Relaxed structures from a DFT study of SiH3SiHSiH2 adsorbed on Co/Si-terminated CoSi2(110)

They can include metastable forms and reference structures, such as a clean host or a free molecule. Learned potentials proposed many of the starting structures, and made any amorphous part.

A slab (Co30H6Si63), relaxed in rev-vdW-DF2 with the first 54 atoms held:
99
Lattice="11.3475 0 0 -3.7825 10.6985 0 0 0 25" pbc="T T F"
Co 0 0 6
Si 6.935 0.446 6
Si 9.456 1.337 6
Co 5.043 1.783 6
Si 0.63 2.229 6
Si 3.152 3.12 6
Co -1.261 3.566 6
Si 5.674 4.012 6
Si 8.195 4.904 6
Co 3.783 5.349 6
Si -0.63 5.795 6
Si 1.891 6.687 6
Co -2.522 7.132 6
Si 4.413 7.578 6
Si 6.935 8.47 6
Co 2.522 8.915 6
Si -1.891 9.361 6
Si 0.63 10.253 6
Si 1.261 0.446 7.891
Co 8.195 0.892 7.891
Si 3.783 1.337 7.891
Si 6.304 2.229 7.891
Co 1.891 2.675 7.891
Si 8.826 3.12 7.891
Si 0 4.012 7.891
Co 6.935 4.458 7.891
Si 2.522 4.904 7.891
Si 5.043 5.795 7.891
Co 0.63 6.241 7.891
Si 7.565 6.687 7.891
Si -1.261 7.578 7.891
Co 5.674 8.024 7.891
Si 1.261 8.47 7.891
Si 3.782 9.361 7.891
Co -0.63 9.807 7.891
Si 6.304 10.253 7.891
Co 0 0 9.783
Si 6.935 0.446 9.783
Si 9.456 1.337 9.783
Co 5.043 1.783 9.783
Si 0.63 2.229 9.783
Si 3.152 3.12 9.783
Co -1.261 3.566 9.783
Si 5.674 4.012 9.783
Si 8.195 4.904 9.783
Co 3.783 5.349 9.783
Si -0.63 5.795 9.783
Si 1.891 6.687 9.783
Co -2.522 7.132 9.783
Si 4.413 7.578 9.783
Si 6.935 8.47 9.783
Co 2.522 8.915 9.783
Si -1.891 9.361 9.783
Si 0.63 10.253 9.783
Co 1.887 2.678 11.631
Co 6.953 4.473 11.627
Co 0.632 6.255 11.636
Si 1.242 0.47 11.663
Co 8.168 0.875 11.652
Si 3.787 1.353 11.672
Si 6.287 2.242 11.699
Si 8.831 3.116 11.688
Si -0.016 4.003 11.679
Si 2.532 4.888 11.664
Si 5.044 5.774 11.691
Si 7.615 6.689 11.75
Si -1.288 7.578 11.731
Co 5.677 8.015 11.717
Si 1.266 8.465 11.69
Si 3.746 9.343 11.724
Co -0.643 9.805 11.652
Si 6.294 10.256 11.67
Co 11.324 0.015 13.524
Si 6.914 0.409 13.526
Si 9.448 1.333 13.523
Si 0.637 2.245 13.534
Si 3.109 3.087 13.546
Co 3.779 5.313 13.541
Si -0.545 5.72 13.514
Si 4.319 7.548 13.514
Si 7.016 8.482 13.524
Si 0.599 10.302 13.476
Co 5.031 1.791 13.568
Co 10.069 3.56 13.566
Si 5.714 4.025 13.553
Si 8.149 4.867 13.577
Si 1.868 6.603 13.559
Si -1.884 9.468 13.556
Co -2.455 7.079 13.731
Co 2.405 8.88 13.673
H -2.321 6.909 15.328
Si -1.216 8.21 15.411
Si 1.144 8.022 15.551
H 1.522 6.845 16.422
H 5.074 0.4 16.455
H -1.839 8.764 16.658
Si 1.908 9.815 16.916
H 3.395 9.938 16.896
H 1.474 9.526 18.323

A slab (Co30H6Si63), relaxed in rev-vdW-DF2 with the first 54 atoms held:
99
Lattice="11.3475 0 0 -3.7825 10.6985 0 0 0 25" pbc="T T F"
Co 0 0 6
Si 6.935 0.446 6
Si 9.456 1.337 6
Co 5.043 1.783 6
Si 0.63 2.229 6
Si 3.152 3.12 6
Co -1.261 3.566 6
Si 5.674 4.012 6
Si 8.195 4.904 6
Co 3.783 5.349 6
Si -0.63 5.795 6
Si 1.891 6.687 6
Co -2.522 7.132 6
Si 4.413 7.578 6
Si 6.935 8.47 6
Co 2.522 8.915 6
Si -1.891 9.361 6
Si 0.63 10.253 6
Si 1.261 0.446 7.891
Co 8.195 0.892 7.891
Si 3.783 1.337 7.891
Si 6.304 2.229 7.891
Co 1.891 2.675 7.891
Si 8.826 3.12 7.891
Si 0 4.012 7.891
Co 6.935 4.458 7.891
Si 2.522 4.904 7.891
Si 5.043 5.795 7.891
Co 0.63 6.241 7.891
Si 7.565 6.687 7.891
Si -1.261 7.578 7.891
Co 5.674 8.024 7.891
Si 1.261 8.47 7.891
Si 3.782 9.361 7.891
Co -0.63 9.807 7.891
Si 6.304 10.253 7.891
Co 0 0 9.783
Si 6.935 0.446 9.783
Si 9.456 1.337 9.783
Co 5.043 1.783 9.783
Si 0.63 2.229 9.783
Si 3.152 3.12 9.783
Co -1.261 3.566 9.783
Si 5.674 4.012 9.783
Si 8.195 4.904 9.783
Co 3.783 5.349 9.783
Si -0.63 5.795 9.783
Si 1.891 6.687 9.783
Co -2.522 7.132 9.783
Si 4.413 7.578 9.783
Si 6.935 8.47 9.783
Co 2.522 8.915 9.783
Si -1.891 9.361 9.783
Si 0.63 10.253 9.783
Co 5.69 8.012 11.62
Si 1.224 0.437 11.726
Co 8.18 0.882 11.661
Si 3.791 1.337 11.687
Si 6.291 2.26 11.664
Co 1.882 2.663 11.651
Si 8.837 3.127 11.665
Si -0.005 4.01 11.659
Co 6.95 4.472 11.655
Si 2.52 4.918 11.692
Si 5.033 5.776 11.671
Co 0.616 6.27 11.653
Si 7.613 6.663 11.689
Si -1.284 7.567 11.708
Si 3.766 9.352 11.723
Co -0.617 9.797 11.704
Si 6.314 10.269 11.674
Si 1.322 8.479 11.764
Si 6.95 8.427 13.416
Si 9.44 1.394 13.487
Co 5.042 1.797 13.54
Si 0.614 2.226 13.533
Si 3.163 3.132 13.512
Co -1.258 3.584 13.537
Si 5.692 4.028 13.55
Si 4.511 7.532 13.504
Si -1.926 9.403 13.526
Si 6.966 0.554 13.587
Si 8.2 4.889 13.558
Co 3.788 5.365 13.569
Si -0.582 5.776 13.576
Si 1.844 6.641 13.587
Si 0.699 10.254 13.558
Co -2.532 7.167 13.718
Co 2.605 8.858 13.742
Co 7.502 10.692 13.694
H -1.239 6.93 14.644
H 11.15 0.02 15.34
H 2.679 8.703 15.328
Si 6.304 9.43 15.423
Si 3.948 9.898 15.364
Si 7.689 7.443 15.763
H 6.71 6.409 16.23
H 3.47 10.383 16.699
H -2.703 7.711 16.893

A slab (Co30H6Si63), relaxed in rev-vdW-DF2 with the first 54 atoms held:
99
Lattice="11.3475 0 0 -3.7825 10.6985 0 0 0 25" pbc="T T F"
Co 0 0 6
Si 6.935 0.446 6
Si 9.456 1.337 6
Co 5.043 1.783 6
Si 0.63 2.229 6
Si 3.152 3.12 6
Co -1.261 3.566 6
Si 5.674 4.012 6
Si 8.195 4.904 6
Co 3.783 5.349 6
Si -0.63 5.795 6
Si 1.891 6.687 6
Co -2.522 7.132 6
Si 4.413 7.578 6
Si 6.935 8.47 6
Co 2.522 8.915 6
Si -1.891 9.361 6
Si 0.63 10.253 6
Si 1.261 0.446 7.891
Co 8.195 0.892 7.891
Si 3.783 1.337 7.891
Si 6.304 2.229 7.891
Co 1.891 2.675 7.891
Si 8.826 3.12 7.891
Si 0 4.012 7.891
Co 6.935 4.458 7.891
Si 2.522 4.904 7.891
Si 5.043 5.795 7.891
Co 0.63 6.241 7.891
Si 7.565 6.687 7.891
Si -1.261 7.578 7.891
Co 5.674 8.024 7.891
Si 1.261 8.47 7.891
Si 3.782 9.361 7.891
Co -0.63 9.807 7.891
Si 6.304 10.253 7.891
Co 0 0 9.783
Si 6.935 0.446 9.783
Si 9.456 1.337 9.783
Co 5.043 1.783 9.783
Si 0.63 2.229 9.783
Si 3.152 3.12 9.783
Co -1.261 3.566 9.783
Si 5.674 4.012 9.783
Si 8.195 4.904 9.783
Co 3.783 5.349 9.783
Si -0.63 5.795 9.783
Si 1.891 6.687 9.783
Co -2.522 7.132 9.783
Si 4.413 7.578 9.783
Si 6.935 8.47 9.783
Co 2.522 8.915 9.783
Si -1.891 9.361 9.783
Si 0.63 10.253 9.783
Co 6.939 4.447 11.618
Co 0.612 6.224 11.631
Co 5.68 8.018 11.626
Si 1.273 0.443 11.67
Co 8.203 0.896 11.657
Si 3.81 1.358 11.715
Si 6.309 2.238 11.674
Co 1.879 2.686 11.718
Si 8.848 3.127 11.732
Si 2.525 4.927 11.696
Si 5.035 5.803 11.672
Si 7.584 6.692 11.689
Si -1.265 7.578 11.69
Si 1.279 8.453 11.698
Si 3.783 9.346 11.668
Co -0.602 9.821 11.667
Si 6.32 10.225 11.662
Si -0.057 4.011 11.753
Si 6.961 0.408 13.5
Si 9.46 1.235 13.54
Si 0.54 2.218 13.518
Si 3.256 3.152 13.505
Si 6.923 8.448 13.545
Si -1.898 9.348 13.515
Si 0.682 10.307 13.524
Co -3.757 10.679 13.518
Co 5.171 1.854 13.645
Si 5.708 4.114 13.558
Si 8.072 4.962 13.55
Co 3.787 5.394 13.551
Si -0.588 5.822 13.575
Si 1.849 6.676 13.554
Co -2.504 7.125 13.57
Si 4.472 7.619 13.551
Co 2.544 8.905 13.559
Co 10.005 3.617 13.736
H 9.864 3.744 15.344
Si 8.781 2.43 15.431
Si 6.405 2.384 15.606
H 5.962 3.557 16.439
H 6.232 1.204 16.532
H -0.024 1.204 16.868
Si 9.874 1.345 17.209
H 5.479 10.694 17.39
H 9.737 2.118 18.481

A slab (Co30H6Si63), relaxed in rev-vdW-DF2 with the first 54 atoms held:
99
Lattice="11.3475 0 0 -3.7825 10.6985 0 0 0 25" pbc="T T F"
Co 0 0 6
Si 6.935 0.446 6
Si 9.456 1.337 6
Co 5.043 1.783 6
Si 0.63 2.229 6
Si 3.152 3.12 6
Co -1.261 3.566 6
Si 5.674 4.012 6
Si 8.195 4.904 6
Co 3.783 5.349 6
Si -0.63 5.795 6
Si 1.891 6.687 6
Co -2.522 7.132 6
Si 4.413 7.578 6
Si 6.935 8.47 6
Co 2.522 8.915 6
Si -1.891 9.361 6
Si 0.63 10.253 6
Si 1.261 0.446 7.891
Co 8.195 0.892 7.891
Si 3.783 1.337 7.891
Si 6.304 2.229 7.891
Co 1.891 2.675 7.891
Si 8.826 3.12 7.891
Si 0 4.012 7.891
Co 6.935 4.458 7.891
Si 2.522 4.904 7.891
Si 5.043 5.795 7.891
Co 0.63 6.241 7.891
Si 7.565 6.687 7.891
Si -1.261 7.578 7.891
Co 5.674 8.024 7.891
Si 1.261 8.47 7.891
Si 3.782 9.361 7.891
Co -0.63 9.807 7.891
Si 6.304 10.253 7.891
Co 0 0 9.783
Si 6.935 0.446 9.783
Si 9.456 1.337 9.783
Co 5.043 1.783 9.783
Si 0.63 2.229 9.783
Si 3.152 3.12 9.783
Co -1.261 3.566 9.783
Si 5.674 4.012 9.783
Si 8.195 4.904 9.783
Co 3.783 5.349 9.783
Si -0.63 5.795 9.783
Si 1.891 6.687 9.783
Co -2.522 7.132 9.783
Si 4.413 7.578 9.783
Si 6.935 8.47 9.783
Co 2.522 8.915 9.783
Si -1.891 9.361 9.783
Si 0.63 10.253 9.783
Co 8.202 0.882 11.637
Si 3.772 1.359 11.644
Co 1.889 2.683 11.634
Si 1.253 0.45 11.7
Si 6.316 2.206 11.66
Si 8.843 3.111 11.696
Si -0.018 3.999 11.703
Co 6.938 4.457 11.666
Si 2.557 4.903 11.714
Si 5.028 5.766 11.699
Co 0.637 6.229 11.66
Si 7.574 6.694 11.696
Si -1.271 7.564 11.697
Co 5.655 8.026 11.671
Si 1.271 8.482 11.679
Si 3.748 9.378 11.702
Co -0.626 9.794 11.651
Si 6.319 10.266 11.707
Co 5.042 1.766 13.497
Si 8.21 4.9 13.517
Si -0.626 5.791 13.545
Si 1.836 6.652 13.54
Si 4.338 7.609 13.453
Si 6.952 8.483 13.524
Si -1.887 9.387 13.54
Si 0.611 10.299 13.494
Co -0.003 0.025 13.582
Si 6.948 0.473 13.569
Si 9.4 1.318 13.563
Si 0.692 2.258 13.558
Si 3.161 3.089 13.557
Co -1.254 3.548 13.585
Si 5.7 3.972 13.552
Co -2.516 7.139 13.578
Co 3.787 5.371 13.672
Co 2.5 8.908 13.681
H 1.191 9.141 14.58
Si 5.118 5.138 15.553
Si 2.729 6.012 15.656
Si 3.017 8.353 15.918
H 6.035 6.204 16.053
H 4.354 8.69 16.515
H 4.952 4.076 16.597
H 1.959 5.098 16.563
H 2.007 8.946 16.857

A slab (Co30H6Si63), relaxed in rev-vdW-DF2 with the first 54 atoms held:
99
Lattice="11.3475 0 0 -3.7825 10.6985 0 0 0 25" pbc="T T F"
Co 0 0 6
Si 6.935 0.446 6
Si 9.456 1.337 6
Co 5.043 1.783 6
Si 0.63 2.229 6
Si 3.152 3.12 6
Co -1.261 3.566 6
Si 5.674 4.012 6
Si 8.195 4.904 6
Co 3.783 5.349 6
Si -0.63 5.795 6
Si 1.891 6.687 6
Co -2.522 7.132 6
Si 4.413 7.578 6
Si 6.935 8.47 6
Co 2.522 8.915 6
Si -1.891 9.361 6
Si 0.63 10.253 6
Si 1.261 0.446 7.891
Co 8.195 0.892 7.891
Si 3.783 1.337 7.891
Si 6.304 2.229 7.891
Co 1.891 2.675 7.891
Si 8.826 3.12 7.891
Si 0 4.012 7.891
Co 6.935 4.458 7.891
Si 2.522 4.904 7.891
Si 5.043 5.795 7.891
Co 0.63 6.241 7.891
Si 7.565 6.687 7.891
Si -1.261 7.578 7.891
Co 5.674 8.024 7.891
Si 1.261 8.47 7.891
Si 3.782 9.361 7.891
Co -0.63 9.807 7.891
Si 6.304 10.253 7.891
Co 0 0 9.783
Si 6.935 0.446 9.783
Si 9.456 1.337 9.783
Co 5.043 1.783 9.783
Si 0.63 2.229 9.783
Si 3.152 3.12 9.783
Co -1.261 3.566 9.783
Si 5.674 4.012 9.783
Si 8.195 4.904 9.783
Co 3.783 5.349 9.783
Si -0.63 5.795 9.783
Si 1.891 6.687 9.783
Co -2.522 7.132 9.783
Si 4.413 7.578 9.783
Si 6.935 8.47 9.783
Co 2.522 8.915 9.783
Si -1.891 9.361 9.783
Si 0.63 10.253 9.783
Co 8.207 0.877 11.621
Co 6.906 4.434 11.625
Co 5.697 8.067 11.617
Si 1.242 0.423 11.718
Si 3.782 1.318 11.656
Si 6.293 2.204 11.709
Co 1.904 2.683 11.748
Si 8.814 3.111 11.683
Si -0.033 4.031 11.673
Si 2.525 4.94 11.665
Si 5.054 5.83 11.672
Co 0.623 6.241 11.654
Si 7.545 6.667 11.666
Si -1.276 7.546 11.674
Si 1.279 8.462 11.677
Si 3.768 9.357 11.707
Co -0.641 9.8 11.69
Si 6.347 10.283 11.766
Si 0.486 2.259 13.408
Si 3.227 3.244 13.535
Co 3.816 5.421 13.521
Si -0.669 5.774 13.512
Si 1.892 6.681 13.521
Co 8.772 7.086 13.52
Si -1.88 9.249 13.53
Si 0.667 10.191 13.531
Si 6.96 0.456 13.562
Si 9.338 1.318 13.599
Co 4.973 1.714 13.588
Co 10.028 3.561 13.563
Si 5.681 3.992 13.579
Si 8.109 4.871 13.554
Si 4.491 7.628 13.557
Si 6.894 8.463 13.574
Co 2.528 8.893 13.577
Co -0.015 0.074 13.742
H 2.558 2.891 15.088
H -0.048 0.203 15.338
Si 3.486 1.475 15.288
Si -2.111 10.653 15.373
H 3.985 1.8 16.668
H 8.349 8.148 17.057
Si -2.099 9.316 17.299
H -0.699 8.85 17.527
H -2.568 10.07 18.5
